DFT results

- YPd in Cmcm, orthorhombic: r²SCAN mass per unit volume 7.27 g/cc, energy relative to competing phases -62 meV/atom, E_coh 5.03 eV/atom, electronic density of states at the Fermi level N(EF) 0.65 per eV per atom
- NaLi2Mg2F7 in I4/mmm: r²SCAN volume per atom 11 Å³ per atom